Calculated properties

DFT (r2SCAN) predicts that Co5FeS8 (cobalt iron sulfide) in F-43m (at 600 K) has a phonon thermal conductivity of 9.8 W/mK, a monoisotopic lattice thermal conductivity of 9.8 W/mK, a lattice thermal conductivity at a crystallite size of 100 nm of 6.0 W/mK, a phononic thermal diffusivity of 3.7 mm²/s, an isochoric heat capacity Cv of 2.62 MJ/(m³ K) and an anharmonic phonon linewidth as a percentage of phonon frequency (weighted by heat capacity) of 1.2. DFT (r2SCAN) gives Y3Si5ON9 in Pbcm (remark: without LO-TO splitting) a maximum zone-center phonon frequency (no LO-TO splitting) of 1196 cm^-1. DFT (r2SCAN) predicts that η-Ni2Nb3Si has a median phonon energy weighted by contribution to the resistivity at 77 K of 14 meV. DFT (r2SCAN) gives Na2LiN3H6 in P42/m a static relative permittivity of 15.6. hybrid DFT (HSE06) gives the 2p3/2 core orbital of aluminum in B2 AlPd a binding energy below the Fermi energy of 73.31 eV. r2SCAN+SOC predicts that holes in Ga3AlP4 in I-42m has a maximum power factor divided by relaxation time at 300 K of 17 ×10¹⁰ W/(m K² s), a maximum power factor divided by relaxation time at 600 K of 46 ×10¹⁰ W/(m K² s) and a maximum power factor divided by relaxation time at 900 K of 82 ×10¹⁰ W/(m K² s). DFT (r2SCAN) predicts that Zr3NiO (zirconium nickel oxide) in Cmcm (at 300 K) (remark: metallic, and in good metals electrons carry most of the heat; the lattice part leaves out scattering by electrons, so may be too high) has an electron thermal conductivity ke at 300 K (WF law) of 11 W/mK, a κL along a of 8.7 W/mK, a lattice thermal conductivity along the b axis of 5.8 W/mK and a κL,c of 7.5 W/mK. r2SCAN+SOC gives SnHgAg2Te2Se2 in C2 (remark: The undoped crystal's own electrons and holes change the coefficient by 10 μV/K or more up to 10¹⁹ per cm³ at 300 K, up to 10¹⁹ at 600 K and up to 10²⁰ at 900 K, and the second set's often at heavier doping and lower temperature too. Those values, of which some even have their sign reversed, hang on the gap, and on giving electrons and holes the same relaxation time. r2SCAN usually makes a gap too narrow. HSE06 gives these bands a gap of 0.32 eV) a 300 K conductivity-to-relaxation-time ratio (undoped) of 0.26 ×10¹⁸ per Ω m s, a 600 K conductivity-to-relaxation-time ratio (undoped) of 1.1 ×10¹⁸ per Ω m s and a 900 K conductivity-to-relaxation-time ratio (undoped) of 2.6 ×10¹⁸ per Ω m s. DFT (r2SCAN) gives TbBS3 in Pna21 a max. longitudinal piezo coefficient e of 0.32 C/m², a largest longitudinal piezoelectric charge coefficient of 3.0 pC/N, a maximum shear piezoelectric coefficient d of 7.4 pC/N, a hydrostatic d coefficient magnitude of 2.7 pC/N, a largest longitudinal open-circuit electric field per unit uniaxial stress of 26.3 mV m/N and a max. coupling kt² of 0.8 %. DFT (r2SCAN) gives SrNiSi3 (strontium nickel silicide) in I4mm a ΔSC of 0.13 meV, a relative spread of the superconducting gap of 66 %, a λL of 49 nm, a superconducting coherence length of 800 nm, a renormalized Sommerfeld coefficient γ0(1 + λep) of 5.4 mJ/(K² mol of formula units) and a DOS at EF summed over both spin channels of 0.32 per eV per atom. HSE06+SOC predicts that electrons in Ba2Ca(PO4)2 in C2/m has a maximum power factor divided by relaxation time at 300 K of 3.4 ×10¹⁰ W/(m K² s), a maximum power factor divided by relaxation time at 600 K of 9.1 ×10¹⁰ W/(m K² s) and a maximum power factor divided by relaxation time at 900 K of 16 ×10¹⁰ W/(m K² s). DFT (r2SCAN) predicts that beta-Li2SO4 in P21/c has a high-frequency relative permittivity of 2.19, a vibrational part of the static dielectric constant of 2.22, a refraction index of 1.48, an optical anisotropy Δn of 0.008, a normal-incidence reflectance below the band gap of 0.038 and a clamped-ion polarisability of 5.54 Å³ per formula unit. As measured, it has a refractive index of 1.465 (monoclinic, at 589 nm, 298 K) and a size of the birefringence of 0.01 (at 589 nm).